{"formula": "amorphous HfO2 between TiN(001) electrodes with 5.2 more O per nm²", "case": "Ti atom (bonded to 1 O at 1.83 Å and 5 N at 2.09 to 2.26 Å; in the electrode's outer plane) in a stack", "xc": "DFT-r2SCAN", "remark": "one small model of the interface; the stack has a lower, rebuilt form", "Ti Bader charge (ground state) [e]": 2.06}
{"formula": "ditungsten nitride", "sg": "No. 141", "case": "vacancy-mediated migration of Ti, substituting for W, as a complex with a vacant W site", "xc": "DFT-r2SCAN", "net atomic charge of Ti from Bader analysis, lowest-energy state [e]": 1.64, "local magnetic moment on Ti in the most stable configuration [μB]": 0.0, "defect relaxation volume in the ground state [Å³]": -0.4, "minimum Ti-N distance in the ground state [Å]": 2.03}
{"formula": "clean TiN(100)", "case": "surface Ti atom (bonded to 5 N, and to N of the adsorbate; 0.1 Å below the adsorbate-free surface's top heavy atom; one of 2 alike) beside intact adsorbed SiH(NMe2)3, 0.86 nm⁻² coverage", "xc": "r²SCAN on r²SCAN+rVV10 geometries", "Ti Bader charge (ground state) [e]": 1.82, "Bader charge on Ti in the core-hole state, including the charge of the hole [e]": 1.45, "range (max − min) of Ti 2p3/2 shifts over like atoms in the initial-state approximation [eV]": 0.16}
{"formula": "InGaZnO₄ (amorphous, bare surface)", "case": "Ti atom (in C6H18N3Ti; bonded to 3 N, and to O of the surface) of reacted Ti(NMe2)4 (split into C6H18N3Ti (on O and Zn) and C2H6N (on Ga)), 0.86 nm⁻² coverage", "xc": "r²SCAN on r²SCAN+rVV10 geometries", "remark": "one small patch, and a learned potential made the glass; other products may be lower; less sure, as electrons probably drifted into a level that the hole pulls down", "Bader charge on Ti in the core-hole state, including the charge of the hole [e]": 1.79, "Bader electrons gained by the adsorbate upon core-hole creation (overestimates the charge transfer)": 0.46}
{"formula": "clean C54-TiSi₂(001) slab", "case": "surface Ti atom (bonded to H and 7 Si, and to Si of the adsorbate; level with the adsorbate-free surface's top heavy atom) beside reacted Si2H6 (split into 2 × SiH3 (on Si and Ti)), 0.64 nm⁻² coverage", "xc": "r²SCAN on r²SCAN+rVV10 geometries", "remark": "the thin slab distorts; the surface is metastable, as it has a lower form; other products may be lower", "Ti Bader charge (ground state) [e]": 1.29, "Bader charge on Ti in the core-hole state, including the charge of the hole [e]": 0.88}
{"formula": "bare tetragonal SrTiO3(001), TiO2-ended", "case": "surface Ti atom (bonded to 5 O; 0.1 Å below the surface's top heavy atom; one of 8 alike)", "xc": "r²SCAN on r²SCAN+rVV10 geometries", "remark": "the real surface's full reconstruction is left out", "Ti Bader charge (ground state) [e]": 2.25, "Bader charge on Ti in the core-hole state, including the charge of the hole [e]": 2.05}
{"formula": "ruthenium", "sg": "No. 194", "case": "Ti_Ru at the unstable stacking fault along the 1/3[11̄00] slip path on (0001)", "xc": "DFT-r2SCAN", "net atomic charge of Ti from Bader analysis, site nearest the fault plane [e]": 1.45, "distance between titanium and its closest atom, for Ti on the site nearest the fault plane [Å]": 2.635, "net atomic charge of Ti from Bader analysis, far from the fault [e]": 1.45, "dNN(Ti) far from the fault [Å]": 2.66, "V_rel (far from the fault) [Å³]": 1.8}
{"formula": "anatase titanium dioxide", "sg": "No. 141", "case": "point defect N_O, in the q = -1 charge state", "xc": "DFT-r2SCAN", "average net Bader charge of 3 titanium atoms at a distance of 1.9 Å from the defect centre [e]": 2.25, "average net Bader charge of 2 oxygen atoms at a distance of 2.5 Å from the defect centre [e]": -1.17, "average net Bader charge of 4 oxygen atoms at a distance of 2.8 Å from the defect centre [e]": -1.17, "average net Bader charge of 4 oxygen atoms at a distance of 3.1 Å from the defect centre [e]": -1.17, "average net Bader charge of 2 oxygen atoms at a distance of 3.7 Å from the defect centre [e]": -1.17, "average net Bader charge of 2 oxygen atoms at a distance of 3.8 Å from the defect centre [e]": -1.17}
{"formula": "β-Si₃N₄(0001) slab terminated by 6.0 NH₂ and 6.0 NH per square nanometer of surface", "case": "Ti atom (in C9H21O3Ti; bonded to 3 O, and to N of the surface) of the adsorbed product of the step N-H* + Ti(OiPr)4 → N-Ti(OiPr)3* + iPrOH, 0.67 nm⁻² coverage", "xc": "r²SCAN on r²SCAN+rVV10 geometries", "remark": "the product may have lower forms", "Ti Bader charge (ground state) [e]": 2.19}